Calculated properties

We ran DFT-r2SCAN on RbOsF$_{6}$ in R$\bar{3}$m, #166 and found that its mean atomic volume is 16 Å³ per atom.
When Sb$_{3}$AlN$_{3}$P in P3m1, #156 (on the lattice of In3AlN3P) is calculated with DFT (LDA), the electronic DOS in a window of about ±0.2 eV centered on the Fermi energy is 0.332 states/eV per atom.
We ran DFT-PBEsol on CuGeP$_{2}$ in I$\bar{4}$2d, #122 and found that its C$_{33}$ is 125.3 GPa, its C$_{44}$ is 29.94 GPa and its Poisson's ratio from the Hill-averaged bulk and shear moduli is 0.402.
When NbW2S4Te2 in Cm is calculated with HSE06+D3(BJ), the ΔE$_{f}$ is -0.8 eV atom⁻¹.